First-principles data

r2SCAN run on rhombohedral Mg2Pt3Sn2 (R3m) finished: perceptual lightness L* = 78, CIELAB a* = 2, CIELAB yellow-blue coordinate b* = 15, colour coordinate C* (CIELAB) = 15
r2SCAN run on rhombohedral Ca2Rh3As (R-3m) finished: perceptual lightness L* = 81, CIELAB a* = 4, CIELAB yellow-blue coordinate b* = 4, colour coordinate C* (CIELAB) = 6
r2SCAN run on cubic LaPtSi (P2_13) finished: perceptual lightness L* = 79, CIELAB a* = -2, CIELAB yellow-blue coordinate b* = 5, colour coordinate C* (CIELAB) = 5
r2SCAN run on Ba2Pd6GeSb (C2/m) finished: perceptual lightness L* = 76, CIELAB a* = 0.00, CIELAB yellow-blue coordinate b* = -1, colour coordinate C* (CIELAB) = 1
r2SCAN run on hexagonal TaNbInC (P-6m2) finished: perceptual lightness L* = 73, CIELAB a* = 2, CIELAB yellow-blue coordinate b* = -3, colour coordinate C* (CIELAB) = 4
r2SCAN run on orthorhombic CaRhSb (Pnma) finished: perceptual lightness L* = 65, CIELAB a* = 6, CIELAB yellow-blue coordinate b* = -3, colour coordinate C* (CIELAB) = 7
r2SCAN run on tetragonal Ca2NiCoN2 (P4_2/mnm) finished: perceptual lightness L* = 71, CIELAB a* = 0.00, CIELAB yellow-blue coordinate b* = 9, colour coordinate C* (CIELAB) = 9
r2SCAN run on orthorhombic LaAg5Se4 (Immm) finished: perceptual lightness L* = 61, CIELAB a* = 0.00, CIELAB yellow-blue coordinate b* = -4, colour coordinate C* (CIELAB) = 4
r2SCAN run on orthorhombic Sr2Pt3Ge5 (Ibam) finished: perceptual lightness L* = 77, CIELAB a* = 1, CIELAB yellow-blue coordinate b* = 5, colour coordinate C* (CIELAB) = 5
r2SCAN run on tetragonal Au2InAl3 (P-4m2) finished: perceptual lightness L* = 64, CIELAB a* = 21, CIELAB yellow-blue coordinate b* = -18, colour coordinate C* (CIELAB) = 28
r2SCAN run on hexagonal Ti6VTe2 (P-62m) finished: perceptual lightness L* = 77, CIELAB a* = 3, CIELAB yellow-blue coordinate b* = 0.00, colour coordinate C* (CIELAB) = 3
r2SCAN run on tetragonal MgMn2RuC (P4/mmm) finished: perceptual lightness L* = 74, CIELAB a* = 1, CIELAB yellow-blue coordinate b* = 0.00, colour coordinate C* (CIELAB) = 1
r2SCAN run on rhombohedral Pr2Rh3Si (R-3m) finished: perceptual lightness L* = 79, CIELAB a* = 1, CIELAB yellow-blue coordinate b* = 3, colour coordinate C* (CIELAB) = 3
r2SCAN run on orthorhombic Ni2InSn (Pmmn) finished: perceptual lightness L* = 78, CIELAB a* = 6, CIELAB yellow-blue coordinate b* = 5, colour coordinate C* (CIELAB) = 8
r2SCAN run on cubic Y6Mg23Ga (Fm-3m) finished: perceptual lightness L* = 86, CIELAB a* = -1, CIELAB yellow-blue coordinate b* = -1, colour coordinate C* (CIELAB) = 2
r2SCAN run on tetragonal HfGa2Al3 (P-4m2) finished: perceptual lightness L* = 82, CIELAB a* = 0.00, CIELAB yellow-blue coordinate b* = 4, colour coordinate C* (CIELAB) = 4
r2SCAN run on tetragonal V5Si2P (I4/mcm) finished: perceptual lightness L* = 78, CIELAB a* = -2, CIELAB yellow-blue coordinate b* = 3, colour coordinate C* (CIELAB) = 4
r2SCAN run on tetragonal Sr2PtAu3In4 (P-4m2) finished: perceptual lightness L* = 87, CIELAB a* = -2, CIELAB yellow-blue coordinate b* = 9, colour coordinate C* (CIELAB) = 9
r2SCAN run on hexagonal SrAlSi (P6_3/mmc) finished: perceptual lightness L* = 67, CIELAB a* = -7, CIELAB yellow-blue coordinate b* = -3, colour coordinate C* (CIELAB) = 7
r2SCAN run on cubic V6FeGa (Pm-3) finished: perceptual lightness L* = 84, CIELAB a* = 0.00, CIELAB yellow-blue coordinate b* = 5, colour coordinate C* (CIELAB) = 5
r2SCAN run on orthorhombic SrZn3Al2 (Cmcm) finished: perceptual lightness L* = 86, CIELAB a* = -1, CIELAB yellow-blue coordinate b* = -1, colour coordinate C* (CIELAB) = 1
r2SCAN run on tetragonal MgCo2Ga (P4/mmm) finished: perceptual lightness L* = 77, CIELAB a* = -1, CIELAB yellow-blue coordinate b* = 0.00, colour coordinate C* (CIELAB) = 1
r2SCAN run on monoclinic Au2ZnBi (P2_1/m) finished: perceptual lightness L* = 86, CIELAB a* = -1, CIELAB yellow-blue coordinate b* = 3, colour coordinate C* (CIELAB) = 3
r2SCAN run on Eu2PtSi3 (P6/mmm) finished: perceptual lightness L* = 69, CIELAB a* = 0.00, CIELAB yellow-blue coordinate b* = -3, colour coordinate C* (CIELAB) = 3